Simulation summary

According to rev-vdW-DF2, the reaction SiH3N(C(CH3)(NCH(CH3)2))(CH(CH3)2)* → SiH2N(C(CH3)(NCH(CH3)2))(CH(CH3)2)* + H* on Co/Si-terminated CoSi(100) (remark: this method missed its lab check; it probably has a faster way to split) has an activation energy from the adsorbed reactant of 0.53 eV and an apparent activation energy relative to the gas-phase reactant of -2.01 eV.
At the r2SCAN level, t-Hf0.25Zr0.75O2:Gd (P42/nmc) with 12.5% Gd on the cation sublattice and 3.12% charge-compensating V_O on the O sublattice (zero stress, one Zr21Hf7Gd4O62 special quasirandom structure (SQS)) (remark: not checked against measurements; the tetragonal cell is distorted, and is tetragonal only on average) shows an average high-frequency dielectric constant ε_∞ of 4.86.
According to r2SCAN, fluorine at the coincidence-lattice interface of rhodium (111) with the nitrogen-terminated (111) face of TiN (solute coverage 1 atom per 1.00 nm², 16:13 coincidence cell, 13.9° rotation, TiN strained -0.4% and -0.4%) (remark: this method missed its lab check; an idealized interface, with no sites tried inside the TiN; a lower, rearranged form isn't counted; the host has moments that may be an artifact) has a free-surface minus interface segregation energy per solute atom (Rice-Wang, negative = embrittling), with the solute on the Rh fracture surface of -2.01 eV and a solute-induced change in work of separation, with the solute on the Rh side after fracture of -0.32 J m-2.
According to rev-vdW-DF2, Zr-site Mn in free-standing 1T-ZrS2 single layer (remark: such values missed their lab check) has a (0/−) CTL above the VBM of 1.06 eV, a (0/−) CTL below the CBM of 0.08 eV, a defect level ε(0/-1) with respect to the vacuum level of -5.54 eV, a (−/2−) CTL above the VBM of 1.59 eV, a (−/2−) CTL below the CBM of -0.45 eV and a defect level ε(-1/-2) with respect to the vacuum level of -5.00 eV.
According to r2SCAN, Co migration by the vacancy mechanism in Ta in Im-3m (on Ta's site, paired with a vacancy of Ta) has a QTAIM charge of Co in the ground-state configuration of -0.96 e, a local magnetic moment on Co in the most stable configuration of 1.31 μ_B, a relaxation volume in the lowest-energy state of -15.2 Å^3 and a closest Co-Ta contact in the lowest-energy structure of 2.77 Å.
According to r2SCAN, an O atom (bonded to 4 Zn; 2.61 Å from the defect) at an O vacancy holding one H (charge -1; as H on metal; the missing O was bonded to 2 In and 1 Ga; nearest metals Zn at 1.7 Å, In at 2.0 Å, In at 2.5 Å, Zn at 3.0 Å and Ga at 3.5 Å) in a-InGaZnO4 (cooling rate 270 K/ps) (remark: such values missed their lab check; a learned potential made the glass; it may ionize in a larger cell; metals trap two of the electrons, and in HSE06 such forms are almost never as stable as charge +1) has an electric quadrupole coupling constant C_Q of the O-17 nucleus of -2.78 MHz and an EFG tensor asymmetry of 0.46.
According to r²SCAN+rVV10, SiH4 adsorbed on bare monoclinic WO3(001) (coverage 0.92 per nm², intact) (remark: at best metastable, as a reacted form is lower in r2SCAN+rVV10) has a total Bader charge summed over the adsorbate atoms, net of nuclear charge of 0.07 e and a vacuum level shift upon adsorption of -0.37 eV.
According to r²SCAN-D4//ωB97X-D3(BJ), gaseous GeCl2Br2 (name: dibromodichlorogermane) (remark: not checked against measurements) has an adiabatic IP of 10.30 eV, an EA (vertical) of 1.16 eV, an adiabatic electron affinity E_ea of 2.33 eV and an E(neutral) − E(anion) at the anion's equilibrium geometry of 3.52 eV.
According to RPBE//rev-vdW-DF2, AlFI2(ads) → AlI2(ads) + F(ads) on IrAl(110) with mixed Al/Ir termination (remark: further bonds break past the saddle) has an activation energy from the adsorbed reactant of 1.31 eV and an apparent activation energy relative to the gas-phase reactant of -0.70 eV.
According to r2SCAN, gallium-doped In2O3 (Ia-3) containing 9.5×10²⁰ cm⁻³ of substitutional Ga_In (3.12% of that sublattice) (periodic neutral impurity centers of point group -3, first coordination shell of 6 O, pristine r2SCAN lattice vectors, non-SOC calculation) (remark: not checked against measurements; another form is close in energy, and other methods may prefer it) has an E_V(doped) − E_V(undoped) with the host cores aligned of 0.014 eV, an unfolded weight at the valence band edge E_v of 98 %, a gallium character of the valence band edge of 0.2 %, a CBM energy of the doped crystal relative to the pristine CBM, after alignment at the host cores of -0.013 eV, a Bloch character retained by the conduction band edge of 100 % and a Ga character at the bottom of the conduction band of 1.6 %.
According to transition-state theory on optB88-vdW//r²SCAN+rVV10, trimethylaluminium adsorbed on a full inhibitor layer of bis(dimethylamino)dimethylsilane (bound by SiMe2(NMe2)2 → SiC6H17N2* + ½ H2; 1.9 per nm²) on pristine Ru(0001) (1.57 nm² slab cell, gas phase at 10 Pa) (remark: not checked against measurements; with estimated vibrations) has a common logarithm of the fraction of sites occupied by the intact molecule at equilibrium at 250 °C, disregarding reactions of -3.5.
According to LAK + Boltzmann transport, smooth, clean C40-NbSi2(10-10) surface, Si-terminated (cut with its top layer 0.66 Å above the next (Si) layer, termination variant 1, primitive surface cell) (remark: the same calculation in r2SCAN missed its lab check on pure metals) has a diffusivity of surface scattering, 1 - p (0 if perfectly specular) of 0.323, a surface-scattering contribution to the resistivity–thickness product per surface, thick-film limit, averaged over current directions of 10.37 μΩ cm nm, a one surface's contribution to (ρ − ρ_0)d in a thick film with current along [1-210] of 9.42 μΩ cm nm, a one surface's contribution to (ρ − ρ_0)d in a thick film with current along [0001] of 11.32 μΩ cm nm, a pre-relaxation diffuseness 1 - p of electron scattering (0 if perfectly specular) of 0.309 and a (ρ − ρ_bulk)·d per surface of a thick film in the fully diffuse limit of 32.14 μΩ cm nm.
According to scalar-relativistic Hartree-Fock, an isolated neutral Mn–Tc atom pair (energies in the center-of-mass system, collision at zero impact parameter, lowest state found) (remark: not checked against measurements) has an apsis of the collision at 10 eV of 1.649 Å, an apsis of the collision at 30 eV of 1.285 Å, an apsis of the collision at 100 eV of 1.013 Å, an apsis of the collision at 300 eV of 0.799 Å, an apsis of the collision at 1000 eV of 0.597 Å and an apsis of the collision at 3000 eV of 0.4151 Å.
At the binary-encounter-Bethe (BEB) theory on Hartree-Fock orbitals with an ωB97M-V threshold level, gaseous Co(OH)2 (name: dihydroxocobalt) (remark: not checked against measurements; Hartree-Fock's electronic state may differ from DFT's) shows a total ionization cross section at an incident electron energy of 10 eV of 0.00443 Å², a total ionization cross section at an incident electron energy of 12 eV of 0.0797 Å², a total ionization cross section at an incident electron energy of 15 eV of 0.596 Å², a total ionization cross section at an incident electron energy of 20 eV of 1.77 Å², a total ionization cross section at an incident electron energy of 30 eV of 3.72 Å² and a total ionization cross section at an incident electron energy of 50 eV of 5.65 Å².
At the B2GP-PLYP-D3(BJ)//ωB97X-D3(BJ) level, the SnF2(OH)⁻ + OH channel of dissociative attachment to SnF2(OH)2 in the gas phase (remark: not checked against measurements) shows a minimum energy thermochemically required for the reaction at 0 K of -0.11 eV.
At the r²SCAN+rVV10 level, the reaction Si-CH3 + NH3 → Si-NH2 + CH4 of one molecule with one Si-CH3 bond in organosilicate glass (SiCOH) with CH3/Si = 2/3 (Si27C18O45H54 model) (for one representative 1.84 Å Si–C bond, attacked Si coordinated by 3 O and 1 C, leaving C by 3 H and 1 Si, at 109°, 111° and 113° to the breaking bond) (remark: the glass is a bond-switching model) shows a ΔE_ZPE (free gas + empty glass → pre-reactive complex) of 0.07 eV, a change in zero-point energy from the isolated gas molecule and empty glass to the transition state of -0.06 eV and a zero-point contribution to the reaction energy (referenced to the isolated molecule and the empty glass, by-product in the gas phase) of -0.01 eV.
According to LDA, layered hexagonal phase of AlN containing magnesium at 16.7% and hafnium at 16.7% of the cation sites, constrained to stay flat (zero stress, one Al32Mg8Hf8N48 special quasirandom structure (SQS)) (remark: not checked against measurements) has a lattice parameter a of 3.395 Å and a c-axis lattice constant of 4.235 Å.
At the ωB97M-V//ωB97X-D3(BJ) level, gaseous ZrCl2 (name: zirconium dichloride) shows an E(anion//anion) − E(anion//neutral) of -0.15 eV.
According to ωB97X-D3(BJ), the prereaction complex for gas-phase formation of WO(HCOO)Cl3 and HCl from WOCl4 and HCOOH by protonolysis (S = 0) has a W-Cl bond length (bond that breaks during the reaction) of 2.37 Å, a bond order (Mayer) of the W–Cl bond broken on going from reactants to products of 0.88, a H-O bond length (bond that breaks during the reaction) of 0.99 Å, a bond order (Mayer) of the H–O bond broken on going from reactants to products of 0.89, a W-O bond distance (bond that forms during the reaction) of 2.36 Å and a Mayer bond order of the W–O bond formed in the reaction of 0.26.
According to r²SCAN+rVV10, Zn-Hf co-doped wurtzite AlN with 8.33% Zn and 8.33% Hf on the cation sites ((0001) film, -2% biaxial strain, one Al40Zn4Hf4N48 SQS) has an average volume per cation of 21.10 Å^3, a c/a ratio of 1.638, a mean dimensionless internal parameter, u of 0.3785 and a half the trace of the in-plane stress tensor (tensile positive) of -9.1 GPa.
At the scalar-relativistic r²SCAN level, an isolated neutral Al–Pt atom pair (lowest-energy electronic solution found) shows an ε_HOMO(R = 0.25 Å) of -3.14 eV, an ε_HOMO(R = 0.3 Å) of -3.72 eV, an ε_HOMO(R = 0.35 Å) of -4.15 eV, an ε_HOMO(R = 0.4 Å) of -4.48 eV, an ε_HOMO(R = 0.45 Å) of -4.79 eV and an ε_HOMO(R = 0.5 Å) of -5.58 eV.
According to PBEsol on r²SCAN+rVV10 geometries, rutile TiO2 with 2 Al_Ti and 1 V_O per 8-f.u. cell (lowest-energy configuration found, (101) film strained 50% of the way to the SnO2 lattice, space group P1, ideal rutile axes) (remark: not checked against measurements) has an average BEC of O along a of -2.42 e, an average Born dynamical charge of O along b of -2.44 e and an average Born effective charge of O along the c axis of -3.01 e.
At the rev-vdW-DF2 level, a single Cu-for-W substitution 1.2 Å under the terminating Si plane of tetragonal WSi2(112) (remark: this method missed its lab check on pure metals) shows a substitutional formation energy E_form (Cu supplied by solid copper, W removed to solid tungsten) of 1.85 eV and an energy change on moving the impurity to this site from an equivalent site 5.1 Å below the surface of -0.48 eV.
At the r2SCAN level, bulk GaAs (F-43m) in which 3.12% of the arsenic sites are occupied by selenium (impurity density 6.9×10²⁰ cm⁻³) (regularly spaced neutral dopants, constrained to the pristine r2SCAN cell) (remark: the same calculation in HSE06 missed its lab check) shows a spin-orbit-induced relative change in m*_opt of the undoped host at equivalent rigid-band electron doping of 0.0 %.
At the r²SCAN-D4/SMD//B3LYP-D4 level, H2SO4-promoted Si–N hydrolysis of the silicon nitride model cluster Si(NH2)2F-NHSiH3 in water (reactants plus 3 explicit H2O, preformed etchant complex conc. 1 M, associative mechanism) (remark: this method missed its lab check; in ωB97M-V/SMD it lies below a neighboring minimum, so is no barrier from that side) shows a Gibbs free energy of the first transition state (Si-O bond formation) relative to the separated reactants at 25 °C of -3.0 kJ mol⁻¹, a Gibbs free energy of the fourth transition state (H transfer) relative to the separated reactants at 25 °C of -75.5 kJ mol⁻¹ and a Gibbs energy of the eighth transition state relative to the separated reactants (H transfer, 25 °C) of -107.6 kJ/mol.
At the transition-state theory on optB88-vdW//r²SCAN+rVV10 level, the reaction HfCp(NMe2)3 → C11H22HfN3* + H* (by C-H scission; HfCp(NMe2)3 = (cyclopentadienyl)tris(dimethylamido)hafnium) on pristine W(110) (1.13 nm² slab cell, gas phase at 10 Pa) (remark: r2SCAN+rVV10 missed its lab check on sticking probabilities; assumes that the H is carried off; crowded by its periodic images; the adsorbed molecule has a nearly broken bond) shows a log10 of the net rate per site in s⁻¹ at 150 °C, ignoring competing reactions of 3.0, a log10 of the net rate per site in s⁻¹ at 250 °C, ignoring competing reactions of 3.9, a log10 of the net rate per site in s⁻¹ at 350 °C, ignoring competing reactions of 4.0 and a log10 of the net rate per site in s⁻¹ at 450 °C, ignoring competing reactions of 4.0.
According to LAK on r²SCAN geometries, an In atom (bonded to 5 O; 3.78 Å from the defect) at interstitial H (charge +1; as a hydroxyl; nearest metals In at 2.5 Å, In at 2.7 Å, In at 2.8 Å, Zn at 2.8 Å and In at 2.9 Å) in a-In–Ga–Zn–O with cation ratio In:Ga:Zn = 2:1:2 (remark: such values missed their lab check, which had only other elements; a learned potential made the glass; includes a lasting rearrangement of the glass; the sign means little, as η is near 1) has a ¹¹⁵In quadrupole coupling C_Q (eQV_zz/h) of 222 MHz.
At the ωB97M-V//ωB97X-D3(BJ) level, bond cleavage in gaseous MnOF2⁻ yielding MnF2⁻ and a neutral O atom (remark: not checked against measurements; unsure, as CCSD(T) disagrees) shows a fragmentation energy at 0 K of 4.30 eV.
According to r2SCAN, interstitial O at the coherent interface of C54 TiSi2(001) with O-terminated α-quartz SiO2(0001) (one solute atom per 0.59 nm², matched at 1:1 surface cells, rotated by 0.1°, SiO2 strained by -2.9% and -3.4%, with a the shortest axis and c the longest) (remark: not checked against measurements; an idealized interface, with no sites tried inside the SiO2) has a segregation energy at the most stable site, relative to an interstitial site in bulk TiSi2 (negative = favourable) of -2.89 eV.
At the rev-vdW-DF2//r²SCAN+rVV10 level, the reaction Be (adatom) + Ga (top layer) → Be (top layer) + Ga (adatom) (an adatom's exchange into the top layer) on bare GaSb(110) (A = 1.58 nm² per surface cell) (remark: not checked against measurements) shows an E_rxn of -0.74 eV.
According to r²SCAN+rVV10//rev-vdW-DF2, CH3NC(CH3)NCH2 adsorbed on Rh(111) (remark: the same calculation in rev-vdW-DF2 missed its lab check on binding energies; the slab's lower magnetic state isn't used) has an adsorption free energy in the harmonic approximation at 200 °C and 10 Pa of -1.97 eV, an adsorption free energy in the harmonic approximation at 300 °C and 10 Pa of -1.67 eV and an adsorption free energy in the harmonic approximation at 400 °C and 10 Pa of -1.37 eV.
At the r2SCAN level, H_i point defect near the interface of a-HfO2 on a-InGaZn4O7 (on the a-InGaZn4O7 side, 5.8 Å from interface 1, bonds: 1 O at charge +1, 1 In at charge -1) (remark: one site in one model; shallow levels aren't counted) shows a most stable charge state over the full E_F range of the a-InGaZn4O7 bandgap of 1 e.